Calculated properties

| compound | case | functional | remark | surface energy per unit area (mean of both faces, relative to the crystal and free H2O at 0 K) [J m⁻²] | ΔE vs. bulk m-phase (P21/c) and free H2O at 0 K [meV per cation] | energy of the parent bulk crystal relative to the bulk monoclinic (P21/c) phase [meV per cation] | H2O uptake energy per cell with respect to the clean slab (negative values favor uptake) [eV] |
|---|---|---|---|---|---|---|---|
| free-standing (111) slab of polar orthorhombic (Pca21) HfO2 with 2 cation layers | polar axis c, with 4 H2O taken up on each face and 1 × (H⁺ taken off on the positive face and H⁺ added on the negative face) per 45 Å² cell | HSE06 on r2SCAN+rVV10 geometries | not checked against measurements | -0.18 | -57.0 | 72.4 | -7.902 |